| Compound | Method | Pair's relaxation volume [Å³] |
|---|---|---|
| Hg displaced from its lattice site in AlSb at −2.5% strain | GGA-PBEsol | -21.5 |
| Al displaced from its lattice site in AlAs at −0.3% strain | GGA-PBEsol | -6.12 |
| Sn displaced from its lattice site in GaSb at −2.5% strain | GGA-PBEsol | -19.3 |